Computed values

At the Boltzmann equation in PET-MAD, on a structure that the potential relaxed and DFT didn't level, the cesium copper vanadium oxide Cs₂CuVO₄ (P2₁/m) (temperature: 300) shows an avg. phonon linewidth/frequency (300 K, BTE, ML potential) of 19.06 %. At the Boltzmann equation in PET-MAD, on a structure that the potential relaxed and DFT didn't level, LiTaB₂O₆ (R3̄) (temperature: 300) shows an avg. phonon linewidth/frequency (300 K, BTE, ML potential) of 13.55 %. According to Boltzmann equation in PET-MAD, on a structure that the potential relaxed and DFT didn't, the cesium telluride Cs₂Te₃ (Cmc2₁) (temperature: 300) has an avg. phonon linewidth/frequency (300 K, BTE, ML potential) of 5.19 %. At the Boltzmann equation in PET-MAD, on a structure that the potential relaxed and DFT didn't level, Pb₄SnTe₄Se (R3m) (temperature: 300) shows an avg. phonon linewidth/frequency (300 K, BTE, ML potential) of 34.43 %.